First-principles data

We ran rev-vdW-DF2 on the conversion of one adsorbed N₂H₄ to 2 adsorbed NH₂ species on the molybdenum (321) surface precovered by CH₂CHCH₂ at an areal density of 2.7 per nm² (lateral cell area: 1.11 nm²) and found that its breaking N–N bond length in the transition state is 1.66 Å, its modulus of the imaginary harmonic frequency of the transition structure on a rigid slab is 521 cm^-1, its total net Bader charge of the adsorbed species in the TS geometry is -0.14 e and its zero-point energy contribution to the forward activation barrier is -0.08 eV.